DFT results

| crystal | space group | system | method | remark | magnetic moment [μB/atom] |
|---|---|---|---|---|---|
| triclinic Au$_2$Ni$_5$Rh$_4$ | P-1 | - | PBEsol | - | 0.33 |
| Mn2Pd3Ge | P-3m1 | at 6 GPa | PBEsol | - | 1.40 |
| TiCo3 | Pm-3m | on the lattice of ZrCo3 | LDA | - | 0.65 |
| monoclinic CrTe$_4$Ti$_2$ | C2/m | moments aligned in the same direction | BEEF-vdW | - | 0.35 |
| MnPd | P4/mmm | at 12 GPa | OFR2 | not the ground state | 2.17 |
| CrPtPd6 | P4/mmm | - | PBEsol | - | 0.26 |
| orthorhombic AlCo$_3$Mn$_2$ | Cmmm | uniaxial ε_[001] = +1%, ε$_⊥$ = 0 | PBEsol | - | 1.34 |
| Nd2Cu2Cd | Immm | - | SCAN+rVV10 | - | 1.45 |